DFT results

r2SCAN meta-GGA predicts that a (0001)-oriented Ir3La2Mn surface (space group R-3m, #166) (terminated by half a layer of Mn over La) has a vacuum work function of 2.56 eV. r2SCAN with HSE06 band edges gives N on the Al site in Al2GaN3 (space group Cm, #8) (Wyckoff site 2a, x = 0.67, y = 0, z = 0.33) (remark: further charges may be stable) a (-1/-2) level relative to the valence band maximum of 3.91 eV and a (-1/-2) level's depth below the conduction band minimum of 0.78 eV. r2SCAN+rVV10 with HSE06 band edges gives a vacancy on the Si sublattice in silicon(IV) selenide (SiSe2) (space group P21/c, #14) (Wyckoff site 4e at 0.16, 0.15, 0.28, growth conditions giving the lowest defect formation energy) (remark: further charges may be stable) a formation energy E_f of the defect with charge 0 for a Fermi level at the top of the valence band of 0.96 eV, a formation energy E_f of the defect with charge -1 for a Fermi level at the top of the valence band of 3.14 eV, a formation energy E_f of the defect with charge -2 for a Fermi level at the top of the valence band of 5.33 eV, a formation energy E_f of the defect with charge -3 for a Fermi level at the top of the valence band of 8.72 eV and a formation energy E_f of the defect with charge -4 for a Fermi level at the top of the valence band of 12.17 eV. r2SCAN with HSE06 band edges predicts that a Mo-for-vanadium substitution in brannerite-type zinc metavanadate (space group C2/m, #12) (remark: further charges may be stable) has a zero-phonon line energy E_ZPL for capture of a hole by the defect with charge 0 of 3.18 eV, a Franck-Condon shift d_FC for capture of a hole by a center of charge 0 of 0.66 eV, a mean phonon energy of the q → q + 1 hole-capture transition with q = 0 of 73 meV, a lower bound on the HR factor for hole capture at charge 0 of 9.0, a classical nonradiative hole-trapping barrier (defect charge 0 before capture) of 2.41 eV and a PL band maximum ħω_max for radiative capture of a VBM hole in charge state 0 of 2.52 eV.